Calculations on B-Ta$_{2}$O$_{5}$ (uniaxially strained by -4.5% along [100]) with HSE (remark: doubtful) yield a hole effective mass m$_{h}$* harmonically averaged over directions of 3.552 m₀.
With GGA-PBEsol, we obtain for Ba2BiSbO6 (space group C2/m) a hole effective mass m$_{h}$* harmonically averaged over directions of 0.835 m₀.
Calculations on YLuO3 (space group Pnma) (+3% biaxial strain in the (100) plane) with r²SCAN yield a hole effective mass m$_{h}$* harmonically averaged over directions of 1.013 m₀, a strain energy per atom of 18.09 meV/atom and a mean in-plane stress (negative in compression) of 7.338 GPa.
Calculations on C$_{5}$FeO$_{5}$ (space group C2/c) (under 1 GPa) with TASK (remark: doubtful) yield a hole effective mass m$_{h}$* harmonically averaged over directions of 7.803 m₀.
Calculations on ZrHf$_{2}$S$_{4}$Se$_{2}$ (space group P$\bar{3}$m1) with MGGAC yield a hole effective mass m$_{h}$* harmonically averaged over directions of 0.316 m₀.
As measured, CdS (P63mc) has a hole mass of 0.8 m_e (density-of-states). With PBEsol+D3, we obtain for CdS (space group R-3m) (remark: doubtful: it relaxed to a cell whose proportions differ from the given one's by over 8%) a hole effective mass m$_{h}$* harmonically averaged over directions of 0.271 m₀.
With PBEsol+D3(BJ), we obtain for C$_{26}$H$_{26}$Cl$_{2}$N$_{2}$S$_{3}$ (space group P$\bar{1}$) (remark: doubtful) a hole effective mass m$_{h}$* harmonically averaged over directions of 6.611 m₀.
With mBJ, we obtain for the gold indium sulfide AuInS$_{2}$ (space group P4$_{2}$/m) (remark: doubtful) a hole effective mass m$_{h}$* harmonically averaged over directions of 1.711 m₀.
Calculations on Li2ZnGeSe4 (space group I-42m) with GGA-PBEsol (remark: doubtful) yield a hole effective mass m$_{h}$* harmonically averaged over directions of 0.426 m₀.
Calculations on Ag2CdSiS3Te (space group Cm) (+0.8% biaxial strain in the (001) plane) with HLE17 yield a hole effective mass m$_{h}$* harmonically averaged over directions of 1.012 m₀.
Calculations on Bi3SbO2S4 (space group Cm) (at 6 GPa) with r²SCAN (remark: doubtful) yield a hole effective mass m$_{h}$* harmonically averaged over directions of 0.927 m₀.
With vdW-DF2, we obtain for the copper silver chromium oxide CuAgCrO$_{4}$ (space group I$\bar{4}$) (remark: doubtful) a hole effective mass m$_{h}$* harmonically averaged over directions of 1.430 m₀.